{"formula": "tetragonal SrFe2PAs", "sg": "I4mm, no. 107", "xc": "HISS+SOC", "atomic volume [Å3/atom]": 17}
{"formula": "monoclinic ordered Cs2Te0.5Se0.5S2", "sg": "Cm, no. 8", "xc": "DFT-r2SCAN", "atomic volume [Å3/atom]": 37}
{"formula": "MgCdTeS", "sg": "Pm", "xc": "B1WC", "computed bandgap energy [eV]": 2.0}
{"formula": "K2TiTeO6", "sg": "Fm-3m", "xc": "MACE-MPA-0 (machine-learned potential)", "atomic volume [Å3/atom]": 12}
{"formula": "orthorhombic ordered Ti2BiSb2.5As0.5", "sg": "Amm2, no. 38", "case": "ε_biax = +1.2% in the (010) plane", "xc": "DFT-HSE06", "atomic volume [Å3/atom]": 22}
{"formula": "SrTe3", "sg": "P4/mbm", "xc": "PET-OMat-S (machine-learned potential)", "arithmetic mean of the Voigt and Reuss shear moduli [GPa]": 13.14, "E_Hill [GPa]": 35.08, "ν (Hill average)": 0.335, "polycrystalline longitudinal elastic wave velocity vl [km s⁻¹]": 2.999, "polycrystalline transverse sound velocity [km s⁻¹]": 1.494, "Debye characteristic temperature from elastic data [K]": 155.3}
{"formula": "cubic LiZrRhSn", "sg": "F-43m, no. 216", "xc": "MS2", "formation energy from the elements [eV/atom]": -0.8}
{"formula": "AgGa2PSe2", "sg": "I-4m2", "xc": "DFT (LDA)", "remark": "doubtful: the gap is so narrow that the bands may be inverted", "mh* (harmonic average over directions) [m_e]": 0.107}
{"formula": "orthorhombic Mg2AuIn", "sg": "Cmmm, no. 65", "xc": "r2SCAN+rVV10", "atomic volume [Å3/atom]": 19}
{"formula": "Zn2STe", "sg": "P3m1", "case": "+2% uniaxial strain along [11-20]", "xc": "DFT-r2SCAN", "lowest zone-center optical phonon frequency (negative if imaginary) [cm^-1]": 36.60}
{"formula": "orthorhombic CoAsTe", "sg": "Pmn21, no. 31", "xc": "SevenNet-0 (machine-learned potential)", "formation energy from the elements [eV/atom]": -0.3}
{"formula": "Cu2HgSnTe4", "sg": "I-42m", "xc": "r2SCAN0", "computed smallest valence-to-conduction band gap at the same k-point [eV]": 1.274}
{"formula": "tetragonal Nb2Te", "sg": "P4/nmm, no. 129", "xc": "r2SCAN+rVV10", "electronic density of states near the Fermi level (within about 0.2 eV) [states/eV per atom]": 0.680}
{"formula": "monoclinic La2AgAuIn2Ga4", "sg": "C2, no. 5", "case": "ε_biax = -0.8% in the (001) plane", "xc": "DFT-HSE06", "atomic volume [Å3/atom]": 22}
{"formula": "Mg3Zn2SeTe4", "sg": "R3m", "xc": "DFT-PBEsol", "mh* (harmonic average over directions) [m_e]": 0.331}
{"formula": "Ta4Cu", "sg": "Fmmm", "xc": "PET-OMAD-S (machine-learned potential)", "arithmetic mean of the Voigt and Reuss shear moduli [GPa]": 46.73, "E_Hill [GPa]": 128.8, "ν (Hill average)": 0.379, "polycrystalline longitudinal elastic wave velocity vl [km s⁻¹]": 3.887, "polycrystalline transverse sound velocity [km s⁻¹]": 1.717, "Debye characteristic temperature from elastic data [K]": 226.7}
{"formula": "rhombohedral ordered Sc0.4Ga0.4Al0.2N", "sg": "R3m, no. 160", "xc": "MACE-MPA-0 (machine-learned potential)", "formation energy from the elements [eV/atom]": -1.0}
{"formula": "monoclinic BaGeAs2O8", "sg": "C2/m, no. 12", "xc": "GW (G0W0 from HSE06)", "computed smallest valence-to-conduction band gap at the same k-point [eV]": 6.560}
{"formula": "trigonal WTiSi3C5", "sg": "P3m1, no. 156", "case": "uniaxial [11-20] strain of -0.8%", "xc": "DFT-r2SCAN", "atomic volume [Å3/atom]": 11}
{"formula": "orthorhombic AgCuIn2Bi2", "sg": "F222, no. 22", "xc": "r2SCAN+SOC", "atomic volume [Å3/atom]": 24}
{"formula": "Cr4IrRh3", "sg": "I4/mmm", "xc": "DFT-PBEsol", "electronic density of states near the Fermi level (within about 0.4 eV) [states/eV per atom]": 1.074, "arithmetic mean of the Voigt and Reuss shear moduli [GPa]": 174.4, "E_Hill [GPa]": 438.9, "highest Γ-point phonon frequency of the simulation cell [cm^-1]": 262.5, "ν (Hill average)": 0.259, "polycrystalline longitudinal elastic wave velocity vl [km s⁻¹]": 6.746}
{"formula": "trigonal ordered MoS1.5Se0.5", "sg": "P3m1, no. 156", "xc": "rev-vdW-DF2", "lattice parameter a [angstrom]": 3.202, "unit-cell parameter c [angstrom]": 12.53, "volumetric mass density [g/cc]": 5.478, "mean nearest-neighbor separation [angstrom]": 2.433}
{"formula": "rhombohedral ordered In0.2Ga0.8N", "sg": "R3m, no. 160", "xc": "DFT-PBEsol", "incompressibility [GPa]": 173}
{"formula": "Cd2ZnSe3", "sg": "Cm", "xc": "DFT-PBEsol", "highest Γ-point phonon frequency of the simulation cell [cm^-1]": 218.2}